First-principles data

the gas-phase dissociative ionization e⁻ + LaOBr → LaBr + O⁺ + 2 e⁻; B2GP-PLYP-D3(BJ)//ωB97X-D3(BJ) (remark: not checked against measurements; a ground state's spin is unsure); thermochemical threshold energy at 0 K 21.26 eV
elementary step cyclo[C(CC)CHCHCCHCH]* → cyclo[C(CC)CCHCCHCH]* + H* on the Ru(101̄1) surface; rev-vdW-DF2 (remark: not checked against measurements); reaction energy (each species adsorbed separately) 0.10 eV
α-cristobalite SiO₂(101) slab terminated by 4.9 single Si–OH groups per nm² of surface, etch step (*O)3ZrF + HCl(g) → (*O)2ZrClF···*OH (HCl adding across the Zr-O back bond; Zr in place of the reacting Si atom), 1.63 nm² cell; r2SCAN+rVV10 (remark: not checked against measurements); reaction energy (from the separated reactants to the product) -0.75 eV; reaction energy (from the separated reactants to the product, at the best site found) -1.03 eV
HfZrO₄ (hafnium zirconate) (space group Pc), vacant oxygen site next to a vacant oxygen site, polar orthorhombic phase, Hf and Zr in alternate (001) planes, charge -1, spin 1/2, on the O site with 2 Hf and 2 Zr at a mean 2.19 Å and the O site with 2 Hf and 2 Zr at a mean 2.19 Å, about C1 symmetry, nucleus: Zr with 6 O at 2.07 to 2.24 Å, 3.4 Å from the atom with the most spin; PBEsol on HSE06 geometries (remark: hardly checked against measurements for such a metal; this charge is never the stable one; the orbital term is left out, and may be large; the isotropic part lacks core polarization); axial ⁹¹Zr hyperfine coupling b (A∥ = a + 2b) -2.36 MHz
an O vacancy near the interface of orthorhombic Hf0.5Zr0.5O2(100) on amorphous SiO2, 2.1 Å into the amorphous SiO2 from interface 2, at a site bonded to 2 Si, Fermi level at the VBM of orthorhombic Hf0.5Zr0.5O2, against O2 molecules; HISS (remark: one site in one model; not checked against measurements); formation energy (charge +1) 4.50 eV; formation energy (charge 0) 5.64 eV
the gas-phase dissociative electron attachment e⁻ + SiHF2Cl → SiHF2 + Cl⁻; ωB97M-V//ωB97X-D3(BJ) (remark: not checked against measurements); thermochemical threshold energy at 0 K 1.48 eV
aqueous [Ti(NH₂O)(OH)₃(H₂O)] complex, roughly octahedral, singlet, ligand bound by 1 O on N and 1 amine N; ligand, in any protonation state: hydroxylamine; ωB97M-V/SMD//B3LYP-D4 with no outer waters; HOMO energy -10.234 eV; LUMO energy (may be a diffuse state) 0.691 eV; continuum solvation energy -111.8 kJ/mol; dipole moment 7.92 D
antipolar orthorhombic Pbca Hf₀.₅Zr₀.₅O₂ with a silicon cation fraction of 6.25%, stress-free, one quasi-random Hf15Zr15Si2O64 cell; r2SCAN+rVV10 (remark: not checked against measurements); shortest edge of the pseudocubic cell 4.995 Å; middle edge of the pseudocubic cell 5.062 Å; longest edge of the pseudocubic cell 5.198 Å
AlAs (aluminium arsenide) (space group F4̄3m), substitutional C on the Al sublattice at an anti-phase boundary on (110), after sliding sideways from the ideal structure, charge +1; r2SCAN meta-GGA; distance from C to its nearest atom (on the site nearest the fault plane) 2.109 Å; distance from C to its nearest atom (far from the fault) 2.104 Å
the gas-phase dissociative electron attachment e⁻ + BOI → BO + I⁻; PBE0-D3(BJ)//ωB97X-D3(BJ) (remark: not checked against measurements); thermochemical threshold energy at 0 K 0.69 eV
otherwise hydrogen-terminated Si(110) surface, reaction Ge2H6(g) → GeH3* + GeH3* (dissociative adsorption; GeH3 goes to the Si atom and GeH3 to the Ge atom) at two bonded surface atoms (bare Si and bare Ge), 1.25 nm² cell; transition-state theory on HSE06-D3(BJ)//r2SCAN+rVV10 (remark: r2SCAN+rVV10 missed its lab check on barriers); log10 of the rate constant of crossing the barrier in s⁻¹ (from the adsorbed state, 800 °C) 10.2; log10 of the rate constant of crossing the barrier in s⁻¹ (from the adsorbed state, 1000 °C) 10.5
Se-substituted GaN (P63mc, N-site dopant fraction 2.08%, dopant density 9.2×10²⁰ cm⁻³), periodic array of neutral dopants, at the undoped r2SCAN lattice, no spin-orbit coupling; TASK on r2SCAN geometries (remark: not checked against measurements); dopant scattering potential for electrons (rms matrix element times cell volume, between states 0.61 Å⁻¹ apart and 1.21 eV from the band edge) 65 eV Å³